Computed values

ZrTl2I6 [R-3] by r²SCAN+rVV10 -> bulk modulus B_0 14 GPa
Ga2Sc6N [Fm-3m] by r2SCAN meta-GGA -> heat of formation -0.83 eV per atom
NbPt3 [Pmmn], (102) surface by r2SCAN meta-GGA -> work function Φ 5.03 eV
VTaC [P21/m] by r2SCAN meta-GGA -> bulk modulus B_0 243 GPa
Ga2MgSiN4 [Pmn21] by HSE06 hybrid DFT -> calculated energy band gap 4.45 eV
Al2CuV (100) surface [P4/mmm] by r2SCAN meta-GGA -> surface energy γ 1.95 J/m²
SnW31 [Fm-3m] by r2SCAN meta-GGA -> heat of formation 0.05 eV per atom
OsRu3 (20-21) surface [P63/mmc] by r2SCAN meta-GGA -> surface energy γ 3.31 J/m²
SnZnTl2Te4 (310) surface [I-42m] by r2SCAN meta-GGA -> surface energy γ 0.24 J/m²
Au2BaO4 (101) surface [I41/a] by r2SCAN meta-GGA -> IP 4.14 eV
Gd2O2Te [I4/mmm] by TASK -> calculated E_g,dir^TASK − E_g,fund^TASK 0.30 eV
RhMn2Te6 [P-31m] by r²SCAN+rVV10 -> mass per unit volume 7.03 g/cc, energy relative to competing phases 26 meV per atom, cohesive energy 3.49 eV per atom, DOS(E_F) 0.25 per eV per atom
V2C (vanadium hemicarbide) [P-3m1] by r2SCAN meta-GGA -> modulus of elasticity in shear 98 GPa, Young's modulus 258 GPa
Li2Ho2Zn15 [R-3m] by r²SCAN+rVV10 -> mass per unit volume 7.61 g/cc, energy relative to competing phases -6 meV per atom, DOS(E_F) 0.32 per eV per atom
Ag2MgSiSe4 [Pmn21] by r²SCAN+rVV10 -> cell volume per atom 24.7 Å^3/atom
AlZn2CuS4 [I-42m] by r²SCAN+rVV10 -> heat of formation -0.98 eV per atom
BiGeTe3 [R-3] by HSE06 hybrid DFT -> calculated direct band gap 1.01 eV, calculated energy gap including spin-orbit interaction 0.35 eV
NaCl-type titanium monoboride by r2SCAN meta-GGA -> calculated energy band gap 0.00 eV [experiment: TiB (Pnma): band gap = 0 eV (a metal, no gap)]
Li2Cu3Ga [R-3m], (02-21) surface by r2SCAN meta-GGA -> work function Φ 3.92 eV
CdAg2GeTe2S2 (100) surface [C2] by r²SCAN+rVV10 -> surface energy γ 0.35 J/m²
TaTiC2 [P4/mmm] by r2SCAN meta-GGA -> modulus of elasticity in shear 229 GPa, Young's modulus 550 GPa
Ca2AgSn2 [C2/m] by r2SCAN meta-GGA -> modulus of elasticity in shear 30 GPa, Young's modulus 74 GPa
Pd4Ge [P-1] by DFT (PBEsol) -> modulus of elasticity in shear 43 GPa, Young's modulus 120 GPa
Nb8FeCa7F48 [P-1] by Slack's formula on r²SCAN's elastic constants -> lattice thermal conductivity at 300 K from the Slack model 1.7 W/(m K)
TlBiTe2 [R-3m] by HSE06+D3 -> magnetization M 0.00 μB/atom
Ti6O2N (0001) surface [P-31m] by r2SCAN meta-GGA -> surface energy γ 2.06 J/m²
VBO4 (100) surface [I-4] by r2SCAN meta-GGA -> surface energy γ 0.27 J/m²
CdDyCsTe3 (010) surface [Cmcm] by r²SCAN+rVV10 (remark: may be polar) -> surface energy γ 0.63 J/m²
Pd5Co6 [P-1] by r2SCAN meta-GGA -> elongation ratio of the Wulff shape 1.057, equilibrium morphology flatness 1.04, Wulff area ratio A_{hkl}/A_total for the dominant form 15 %, surface energy weighted by Wulff facet area fractions 1.90 J/m², formation energy at a particle size of 5 nm 0.251 eV per atom
InYTe2 [R3m] by r²SCAN+rVV10 -> cell volume per atom 33.7 Å^3/atom
In2Zn5S8 [I-4m2] by DFT-LDA -> magnetization M 0.00 μB/atom
CoAc3O6 [Cmc21] by r2SCAN meta-GGA (remark: the magnetic order is undecided) -> largest atom-resolved magnetic moment 2.71 Bohr magnetons, μ_0M_s 0.27 T, energy change from FM to the most stable non-FM ordering 0.0 meV per magnetic atom